DFT results

* wurtzite GaN alloyed with Mg and Sn at 4.17% and 4.17% of the cation sites, respectively, zero external stress, single Ga₄₄Mg₂Sn₂N₄₈ SQS cell, concerted ferroelectric switching via layered hexagonal geometry: r2SCAN+rVV10 cell volume per cation at the saddle point 22.50 Å³, c/a ratio at the transition state 1.413, calculated bandgap (at the transition state) 1.68 eV
* 4H-SiC in P63mc, Ir on Si's site, 4H polytype, charge 0, spin 1/2, on the hexagonal site of Si, about Cs symmetry, nucleus: C with 4 Si at 1.87 to 1.88 Å, 4.79 Å from the atom with the most spin: HSE06 ¹³C Fermi contact term a 10.8 MHz, b(¹³C) (where A∥ = a + 2b) 1.23 MHz, ∫(ρ↑ − ρ↓) dV over the atom's Voronoi cell 0.013 electrons, net s-electron spin within the atom's projector augmented-wave sphere 0.002 electrons, net p-electron spin within the atom's projector augmented-wave sphere 0.006 electrons
* reaction Ni(CH2CHCH2)2(g) → Ni(s) + 7/2 C(s) + 5/2 CH4(g): RPBE//rev-vdW-DF2 (remark: this method missed its lab check, putting depositions too far uphill) ΔE_elec of reaction -3.27 eV, reaction free energy at 200 °C with each gas at 1 bar -4.04 eV, reaction free energy at 300 °C with each gas at 1 bar -4.18 eV, reaction free energy at 400 °C with each gas at 1 bar -4.32 eV
* monolayer PtSe2 on a polar monolayer of α-In2Se3-type Ga2Se3, 1×1 on 1×1 cells, the polar layer strained to fit, the polar layer's dipole away from PtSe2, which lies on its sixfold side: rev-vdW-DF2 (remark: not checked against measurements; sensitive to the choice of valence shells) interlayer BE 20.08 meV/Å², vertical separation between the closest atomic planes of neighboring layers 2.890 Å